Computed values

Q: What does LDA give for (La, Na) co-doped Ruddlesden-Popper Sr$_{2}$TiO$_{4}$ (1 La and 1 Na on Sr sites per 4 formula units) (lowest arrangement found, stress-free, space group Cm, the ideal Ruddlesden-Popper cell's axes a ≤ b) (remark: the same calculation in r2SCAN+rVV10 missed its lab check; the cell is polar, so this may be a frozen ferroelectric's response)?
A: The fractional soft-mode contribution to ε$_{ion}$ along b is 0.23.

Task: estimate the r2SCAN+rVV10 result for Sn-substituted perovskite BaTiO$_{3}$ (4 Sn on Ti sites per 8 formula units) (a single unstressed quasirandom cell of Cc symmetry, pseudocubic lattice parameters a ≤ b ≤ c) (remark: this method missed its lab check).
Answer: fractional soft-mode contribution to ε$_{ion}$ along b 0.15 and soft-mode share of the c-axis lattice permittivity 0.15